DFT results

NbSBr (R3m) by HSE06 -> calculated lowest direct bandgap 1.48 eV
rhombohedral Ta2BSe2 (R-3m, no. 166) by r²SCAN+D4, from the Fermi surface -> mean plasma frequency 3.96 eV
orthorhombic hafnium pentatelluride (Cmcm, no. 63) by r²SCAN+rVV10 -> enthalpy of formation -0.50 eV/atom
hexagonal dicesium disulfide (P63/mmc, no. 194) by r²SCAN+rVV10 -> signed distance to the hull of all other phases (positive above) 8 meV atom⁻¹
La3In3SnTe7 (R3) by r²SCAN, of the electrons alone, at long wavelengths -> optical anisotropy Δn 0.073, optical index n 3.520
monoclinic tin hexaselenohypodiphosphate (P21/c, no. 14) by r²SCAN+rVV10 -> ρ 4.97 g/cc, signed distance to the hull of all other phases (positive above) 12 meV atom⁻¹, E_coh 3.32 eV/atom; vs experimental value: density = 5.056 g/cm³ (single crystal, calculated from X-ray cell)
orthorhombic cuprous sulfate (Fddd, no. 70) by r²SCAN+D4 -> ρ 4.32 g/cc, signed distance to the hull of all other phases (positive above) 83 meV atom⁻¹; vs experimental value: density = 3.605 g/cm³
ThSi2-type barium digermanide by anisotropic Eliashberg theory in PBEsol -> superconducting critical temperature Tc (anisotropic Migdal–Eliashberg) 4.5 K
La2Ni2Br (Ama2) by PBEsol -> calculated VBM–CBM gap 0.00 eV
tetragonal ScZrN2 (P4/mmm, no. 123) by PBEsol -> ρel-ph (T = 300 K, lowest-resistivity direction) 9.33 micro-ohm cm, ratio of the resistivity along the least conductive direction to that along the most conductive 1.07, electrical resistivity of a square nanowire 8 nm wide at 300 K 18.3 micro-ohm cm
tetragonal rubidium tetrachloroplatinate(II) (P4/mmm, no. 123) by r²SCAN -> calculated VBM–CBM gap 2.29 eV
monoclinic boron monosulfide (C2/m, no. 12) by r²SCAN+rVV10 -> electron effective mass 0.55 m_e
monoclinic RbZnAsO4 (P21, no. 4) by r²SCAN -> ρ 4.19 g/cc, signed distance to the hull of all other phases (positive above) -67 meV atom⁻¹, E_coh 4.09 eV/atom
cubic Mg2PdAs (Fm-3m, no. 225) by r²SCAN -> ρ 5.52 g/cc, E_coh 3.07 eV/atom, D(EF) 0.353 per eV per atom
orthorhombic Rb2NaAlBi2 (Ibam, no. 72) by HSE06 -> calculated VBM–CBM gap 1.03 eV
trigonal CsK3HgS2 (P3m1, no. 156) by r²SCAN -> calculated lowest direct bandgap 1.24 eV
hexagonal K3NbO4 (P63mc, no. 186) by r²SCAN -> K0 32 GPa
orthorhombic KF5 (Imm2, no. 44) by r²SCAN+rVV10 -> ρ 2.48 g/cc, signed distance to the hull of all other phases (positive above) 56 meV atom⁻¹, E_coh 1.94 eV/atom
tetragonal bismuth oxysulphide (I4/mmm, no. 139) by r²SCAN+rVV10 -> ρ 9.16 g/cc, E_coh 3.89 eV/atom
orthorhombic La2SiO4Te (Pbcm, no. 57) by r²SCAN -> enthalpy of formation -3.24 eV/atom
monoclinic SrSnS2 (Pm, no. 6) by HSE06 -> calculated VBM–CBM gap 0.93 eV
hexagonal HfRe2 (P63/mmc, no. 194) by r²SCAN -> enthalpy of formation -0.44 eV/atom
tetragonal TcOsAl2 (P4/mmm, no. 123) by PBEsol -> net magnetization 0.00 μB/atom
tetragonal CaLaBi (I4/mmm, no. 139) by linear response in r²SCAN -> electron-phonon coupling constant λ (r2SCAN) 0.26
orthorhombic Li2AuAlP2 (Ibam, no. 72) by r²SCAN -> electronic contribution to the dielectric constant 10.65
gamma-titanium monoaluminide by phonons alone in r²SCAN, at 300 K -> electron MFP at 300 K from r²SCAN 6.2 nm
monoclinic TlAg4Te4 (C2/m, no. 12) by r²SCAN+rVV10 -> atomic volume 27.6 Å^3/atom
trigonal InTaSeS (P3m1, no. 156) by phonons alone in PBEsol, at 300 K -> electron MFP at 300 K 6.1 nm
tetragonal KAgSe (P4/nmm, no. 129) by r²SCAN+rVV10 -> minimum optical vibrational frequency 45 cm⁻¹, highest zone-centre vibrational frequency including the LO shift 172 cm⁻¹, total hyperbolic bandwidth 37 cm⁻¹
hexagonal ScAuGe (P63mc, no. 186), wavelength: 633, thickness: 10 by PBEsol, from the optical spectrum -> ħω_p (Drude) 1.58 eV
tetragonal CaMg2Pd4 (I4/mmm, no. 139) by r²SCAN -> atomic volume 17.8 Å^3/atom
tetragonal Mg2IrPt2Zn (P4/mmm, no. 123) by r²SCAN -> calculated VBM–CBM gap 0.00 eV